DFT results

Compound	Space group	System	experiment	Method	Result
rhombohedral RbKNa2Br4	R-3m	-	-	r2SCAN+rVV10	volume 31 Å³ per atom
hexagonal La3PdPt2Sn3	P-62m	-	-	DFT-r2SCAN	energy above competing phases -9 meV/atom; states at Fermi level 0.34 per eV per atom
lithium niobate-type MgTiO3	-	-	-	r2SCAN+rVV10	magnetic moment 0.0 μB per atom
tetragonal CsSeCN	P4mm	-	-	r2SCAN+rVV10	static dielectric constant 6
orthorhombic Ta2BC	Cmcm	-	-	DFT-r2SCAN	volume 11 Å³ per atom
tetragonal MgGa2Te4	P-42m	-	-	a fit to the RPA's screening (on r2SCAN's bands)	inverse range of the screening 1.14 Å⁻¹
monoclinic BaTe2O5	P2/c	temperature: 300, mass of: Ba, mass: 226.0	-	Boltzmann equation in r2SCAN, with Ba's mass set to 226	mean lattice thermal conductivity at 300 K by the Boltzmann equation in r2SCAN, with one element's mass changed 1.85 W/(m K); lattice thermal conductivity in its best direction at 300 K by the Boltzmann equation in r2SCAN, with one element's mass changed 2.87 W/(m K); lattice thermal conductivity in its worst direction at 300 K by the Boltzmann equation in r2SCAN, with one element's mass changed 1.28 W/(m K); ratio of the best direction's lattice thermal conductivity to the worst's at 300 K by the Boltzmann equation in r2SCAN, with one element's mass changed 2.24; mean lattice thermal conductivity with one isotope of each element at 300 K by the Boltzmann equation in r2SCAN, with one element's mass changed 1.86 W/(m K); mean width of the phonons, as a share of their frequency, at 300 K by the Boltzmann equation in r2SCAN, with one element's mass changed 3.1 %
orthorhombic Nb3GaN	Cmcm	-	-	DFT-r2SCAN	density 8.29 g/cm³; energy above competing phases 8 meV/atom; cohesive energy 6.19 eV/atom; states at Fermi level 0.45 per eV per atom
rhombohedral CsLa2Te3	R3m	-	-	DFT-r2SCAN	formation energy -1.8 eV per atom
NiSi2P3	Imm2	-	-	PBEsol, quasi-harmonic to first order	mean linear thermal expansion at 300 K by PBEsol 3.1 10⁻⁶/K; mean linear thermal expansion from 300 to 1000 K by PBEsol 4.4 10⁻⁶/K; mean Grüneisen parameter at 300 K by PBEsol 0.52; thermal pressure coefficient at 300 K by PBEsol 1.05 MPa/K
orthorhombic BiCl3	Cmcm	-	-	r2SCAN+D4	electron effective mass 0.57 electron masses
monoclinic ThTe2Br2	C2/m	-	-	r2SCAN+rVV10	electron effective mass 0.27 electron masses
LiZn2	P63/mmc	-	-	r2SCAN+rVV10	spin polarisation of the current, negative for the minority spin 0.0 %; root-mean-square Fermi velocity 11.42 10⁵ m/s; lowest plasma frequency of any direction 6.62 eV; resistivity times mean free path 8.8 10⁻¹⁶ Ω m²; resistivity times mean free path, along the best axis 7.5 10⁻¹⁶ Ω m²; resistivity times mean free path, along the worst axis 13.0 10⁻¹⁶ Ω m²
KNa2B3O6	Cc	-	-	DFT-HSE06	computed band gap 6.0 eV
orthorhombic Pd3Zn4	Immm	-	-	r2SCAN+rVV10	highest plasma frequency of any direction 7.92 eV; difference between the highest and the lowest plasma frequency 2.24 eV
C15 LuFe2	Fd-3m	-	-	phonons alone in PBEsol, with the spins held in order, at 300 K	phonon-limited resistivity at 300 K 21.35 μΩ cm; phonon-limited mean free path of electrons at 300 K 5.7 nm
hexagonal LiSrP	P6_3/mmc	-	-	DFT-r2SCAN	electronic permittivity 6.98
LaSbO3	P21/c	-	-	r2SCAN, of the electrons alone, at long wavelengths	refractive index 2.032; birefringence 0.074
Cu2Si3P5	Imm2	temperature: 1200	-	PET-MAD, by classical dynamics at 300 K	linear thermal expansion at 300 K in dynamics under a universal potential 7.2 10⁻⁶/K
monoclinic SrMgZn4P4	P2/m	-	-	DFT-PBEsol	magnetic moment 0.0 μB per atom
Lu3InO6	Ia-3	-	-	DFT-r2SCAN	computed least direct gap 2.76 eV
cubic MgPd2Sn	Fm-3m	wavelength: 633, thickness: 10	-	DFT-PBEsol	yellowness b* -18; chroma C* 37; share of sunlight that a flat surface absorbs 32 %; share of daylight that a film 10 nm thick passes 67 %; width of the hyperbolic range of photon energy 0.00 eV
trigonal GeAsTe	P3m1	-	-	DFT-r2SCAN	width of the hyperbolic range of photon energy 0.00 eV; chroma C* 0.00; lightness L* 95; redness a* 0.00; yellowness b* 0.00; least plasma energy over polarisations 9.15 eV
hexagonal Li2Sr2SbP	P-6m2	-	-	r2SCAN+rVV10	lowest optical vibration at Γ 92 cm⁻¹; highest vibration at Γ, with the longitudinal shift 441 cm⁻¹; mean frequency of the polar vibrations 110 cm⁻¹
triclinic Sr3Ca2SnS6	P1	-	-	DFT-r2SCAN	volume 26 Å³ per atom
tetragonal LiCuI2	I-42d	-	-	DFT-r2SCAN	formation energy -0.8 eV per atom
3R-CuGaO2	-	-	density = 6.034 g/cm³ (X-ray)	DFT-r2SCAN	density 6.27 g/cm³; energy above competing phases -9 meV/atom
hexagonal Lu3Pd3Sb2As	P-62m	-	-	a learned potential, quasi-harmonic to first order, on a structure that the potential relaxed and DFT didn't	mean linear thermal expansion at 300 K by a learned potential 14.3 10⁻⁶/K; mean linear thermal expansion from 300 to 1000 K by a learned potential 14.5 10⁻⁶/K; mean Grüneisen parameter at 300 K by a learned potential 2.33; thermal pressure coefficient at 300 K by a learned potential 4.68 MPa/K; thermal expansion along a at 300 K by a learned potential 15.0 10⁻⁶/K; thermal expansion along b at 300 K by a learned potential 15.0 10⁻⁶/K
orthorhombic Rb4LiGaO4	I222	-	-	DFT-HSE06	computed least direct gap 4.48 eV
NbOI2Cl	C2	-	-	optB86b-vdW	magnetic moment 0.0 μB per atom
trigonal Na2Sb2B2O7	P-3m1	-	-	r2SCAN+rVV10	density 4.49 g/cm³; energy above competing phases 52 meV/atom; cohesive energy 5.14 eV/atom
orthorhombic Na2WO4	Pbcn	-	-	r2SCAN+rVV10	computed least direct gap 4.26 eV